Ti2TaAu2N2 in P63/mmc, (0001) surface; r2SCAN meta-GGA; r2SCAN-calculated energy of nondissociative adsorption of H2O: -0.26 eV
(0 0 1)-oriented Rb4NaY2TaO8 surface in Cmce, No. 64; band alignment in G0W0 (on r²SCAN's bands); G0W0 ionization potential of the most stable surface: 2.64 eV; electron affinity from one-shot GW: -2.78 eV
KNaP2 in P212121, No. 19; r2SCAN meta-GGA; average volume per atom: 25 Å³/atom
LiB2C2 in R-3m, No. 166; optB88-vdW; ΔEf: -0.1 eV per atom
Y3Sc2Al3O12 garnet; r2SCAN meta-GGA; ΔEf: -3.7 eV per atom
(11-21)-oriented BaNiCu4 surface in P-6m2, No. 187, no spin; r2SCAN meta-GGA; surface energy γ: 0.9 J/m2
(0 1 0)-oriented Cs2GaAlTe4 surface in C2, No. 5; r2SCAN meta-GGA; surface energy γ: 0.1 J/m2
Ta7Ga2 in I4/mmm, No. 139; r2SCAN meta-GGA; average volume per atom: 18 Å³/atom
Ca2Nb2O7 in P21, No. 4; r2SCAN meta-GGA; bulk modulus B0: 124 GPa
LiHg2GaTe4 in I-4, No. 82; r²SCAN+rVV10; average volume per atom: 32 Å³/atom
MgHf22MoO24N16 in Pmm2, No. 25; r²SCANh; average volume per atom: 14 Å³/atom
(1 0 0)-oriented ZnSi3C2N2 surface in P-4m2, No. 115; r2SCAN meta-GGA (remark: may be polar); surface energy γ: 2.8 J/m2
(2 1 1)-oriented ErNi4P2 surface in P42/mnm, No. 136, no spin; r2SCAN meta-GGA; vacuum work function: 4.3 eV
Heusler alloy Ru2TiGe; HSE06 hybrid DFT; total magnetic moment per atom: 0.0 Bohr magnetons per atom
BeCN2 in Pna21; r2SCAN meta-GGA; modulus of rigidity: 309 GPa; Young's modulus E: 705 GPa
Sr2GeAs2TeO12 in C2/m; HSE06 hybrid DFT; total magnetic moment per atom: 0.0 Bohr magnetons per atom
Cr4ZrN5 in P63/mmc, No. 194; r2SCAN meta-GGA; bulk modulus B0: 265 GPa
(1 1 0)-oriented CuHgZnScTe4 surface in I-4, No. 82; r2SCAN meta-GGA; surface energy γ: 0.3 J/m2
HfV4O12 in R-3, No. 148, elements: metals; HSE06 hybrid DFT; formation energy E_f of the most favorable swap defect between two different elements: 0.47 eV
Ca7Cu8NiO16 in Pmm2, No. 25; HSE06 hybrid DFT; total magnetic moment per atom: 0.1 Bohr magnetons per atom
La5YIr3 in Cm, No. 8; r2SCAN meta-GGA; ΔEf: -0.7 eV per atom
CuScS2 in P3m1, No. 156, H(i) center; the study of a defect (r²SCAN+rVV10, against HSE06's band edges); energy of formation of the defect with the Fermi energy at the gap centre, in the growth limit that favours it: 1.91 eV; ΔE_form(H_i, q = +1) at the VBM: 0.98 eV
Hf2TiC2 in C2/m; r2SCAN meta-GGA; modulus of rigidity: 132 GPa; Young's modulus E: 321 GPa
Zn4B6O13 in I-43m, No. 217; r2SCAN meta-GGA; ΔEf: -2.3 eV per atom